Formula, Space group, Case, Method, Result
MnFe2Co, P-6m2, "(11-20) surface, 6.1 Å film", MEAM (force field), surface energy σ 2.10 J/m^2
tetragonal BaIrSbF, P4/nmm, -, r2SCAN, density of states N(E) averaged over approximately E_F ± 0.4 eV 0.408 states/eV per atom